crystal; symmetry; method; remark; formation energy referenced to the Fm-3m phases of NaH and RbH [meV atom⁻¹]
RbNaH2; P4/mmm; PET-MAD-S 1.6+D3(BJ) (machine-learned potential); doubtful: the cell and its end members may not have kept one structure; 114.7
Rb3NaH4; Pm-3m; LDA (VWN); doubtful: it includes the strain energy of another functional's geometry; 64.04